We ran r²SCAN on monoclinic Li1 O1 (space group C2/m) and found that its maximum on-site magnetic moment is 0.90 μB, its saturation magnetic polarisation J$_{s}$ is 0.62 T and its ferromagnetic stabilization energy relative to the lowest competing magnetic order is 9 meV per magnetic atom.
When orthorhombic O8 Os3 (space group Cmmm) is calculated with r2SCAN+rVV10 (remark: the magnetic order is undecided), the maximum on-site magnetic moment is 0.23 μB, the saturation magnetic polarisation J$_{s}$ is 0.00 T, the abs((N_↑ − N_↓)/(N_↑ + N_↓)) at E$_{F}$ is 0.00 % and the ferromagnetic stabilization energy relative to the lowest competing magnetic order is -3 meV per magnetic atom.
We ran r²SCAN on orthorhombic YNiO$_{3}$ perovskite and found that its maximum on-site magnetic moment is 0.94 μB, its saturation magnetic polarisation J$_{s}$ is 0.22 T, its abs((N_↑ − N_↓)/(N_↑ + N_↓)) at E$_{F}$ is 100 % and its ferromagnetic stabilization energy relative to the lowest competing magnetic order is 43 meV per magnetic atom. When YNiO3 (monoclinic perovskite, P21/c) is measured, the ordered moment is 0.7 μB (for Ni, Ni4+ site of charge-disproportionated structure).
When orthorhombic Hg1 Mn5 Rb2 Te8 Tl2 (space group P2$_{1}$2$_{1}$2) is calculated with r2SCAN+rVV10 (remark: the magnetic order is undecided), the maximum on-site magnetic moment is 4.29 μB, the saturation magnetic polarisation J$_{s}$ is 0.10 T and the ferromagnetic stabilization energy relative to the lowest competing magnetic order is -218 meV per magnetic atom.
We ran r2SCAN+U on trigonal Hf2 O9 Ti2 Zr5 (space group P31m) and found that its maximum on-site magnetic moment is 0.85 μB, its saturation magnetic polarisation J$_{s}$ is 0.00 T, its abs((N_↑ − N_↓)/(N_↑ + N_↓)) at E$_{F}$ is 0.00 % and its ferromagnetic stabilization energy relative to the lowest competing magnetic order is -103.5 meV per magnetic atom.
We ran r²SCAN on CoCu3Be4 (space group Im-3m) and found that its maximum on-site magnetic moment is 1.33 μB, its saturation magnetic polarisation J$_{s}$ is 0.21 T, its abs((N_↑ − N_↓)/(N_↑ + N_↓)) at E$_{F}$ is 17 % and its ferromagnetic stabilization energy relative to the lowest competing magnetic order is 24 meV per magnetic atom.
We ran r²SCAN on Fe3Rh2Ir3 (space group P4/mmm) (remark: the magnetic order is undecided) and found that its maximum on-site magnetic moment is 3.06 μB, its saturation magnetic polarisation J$_{s}$ is 0.00 T, its abs((N_↑ − N_↓)/(N_↑ + N_↓)) at E$_{F}$ is 0.00 % and its ferromagnetic stabilization energy relative to the lowest competing magnetic order is -3 meV per magnetic atom.
We ran r2SCAN+U on triclinic Al4 Ba1 Ni7 O18 Ti2 (space group P$\bar{1}$) and found that its maximum on-site magnetic moment is 1.68 μB, its saturation magnetic polarisation J$_{s}$ is 0.00 T and its ferromagnetic stabilization energy relative to the lowest competing magnetic order is -31 meV per magnetic atom.
When pyrochlore Gd$_{2}$Mn$_{2}$O$_{7}$ is calculated with r²SCAN, the maximum on-site magnetic moment is 6.81 μB, the saturation magnetic polarisation J$_{s}$ is 1.87 T and the ferromagnetic stabilization energy relative to the lowest competing magnetic order is 4 meV per magnetic atom.
When rhombohedral Ca2 In1 Ir3 (space group R$\bar{3}$m) is calculated with r²SCAN (remark: the magnetic order is undecided), the maximum on-site magnetic moment is 0.25 μB, the saturation magnetic polarisation J$_{s}$ is 0.07 T, the abs((N_↑ − N_↓)/(N_↑ + N_↓)) at E$_{F}$ is 15 % and the ferromagnetic stabilization energy relative to the lowest competing magnetic order is 2 meV per magnetic atom.
When cubic K1 O4 Sb2 (space group Fd$\bar{3}$m) is calculated with r2SCAN+rVV10, the maximum on-site magnetic moment is 0.19 μB, the saturation magnetic polarisation J$_{s}$ is 0.10 T, the abs((N_↑ − N_↓)/(N_↑ + N_↓)) at E$_{F}$ is 82 % and the ferromagnetic stabilization energy relative to the lowest competing magnetic order is 6 meV per magnetic atom.
When tetragonal Li3 Na4 Se1 (space group P4/nmm) is calculated with r²SCAN (remark: the magnetic order is undecided), the maximum on-site magnetic moment is 0.05 μB, the saturation magnetic polarisation J$_{s}$ is 0.02 T and the abs((N_↑ − N_↓)/(N_↑ + N_↓)) at E$_{F}$ is 8 %.
When MnNiAl4 (space group I41/amd) is calculated with r²SCAN (remark: the magnetic order is undecided), the maximum on-site magnetic moment is 1.61 μB, the saturation magnetic polarisation J$_{s}$ is 0.00 T, the abs((N_↑ − N_↓)/(N_↑ + N_↓)) at E$_{F}$ is 0.00 % and the ferromagnetic stabilization energy relative to the lowest competing magnetic order is -3 meV per magnetic atom.
We ran r2SCAN+U on trigonal F4 Na1 U1 (space group P3) (remark: the magnetic order is undecided) and found that its maximum on-site magnetic moment is 2.55 μB, its saturation magnetic polarisation J$_{s}$ is 0.14 T and its ferromagnetic stabilization energy relative to the lowest competing magnetic order is -4 meV per magnetic atom.
We ran r2SCAN+U on rhombohedral Ni5 O8 S1 (space group R$\bar{3}$m) and found that its maximum on-site magnetic moment is 1.66 μB, its saturation magnetic polarisation J$_{s}$ is 0.00 T and its ferromagnetic stabilization energy relative to the lowest competing magnetic order is -83.9 meV per magnetic atom.
When tetragonal In2 Ni1 O4 (space group P4$_{1}$22) is calculated with r2SCANh, the maximum on-site magnetic moment is 1.70 μB, the saturation magnetic polarisation J$_{s}$ is 0.00 T and the ferromagnetic stabilization energy relative to the lowest competing magnetic order is -2 meV per magnetic atom.